Computed values

crystal & space group & method & V/N [A^3/atom] \\
\hline
NbVO$_{4}$ & C2/m & r²SCAN+U & 13 \\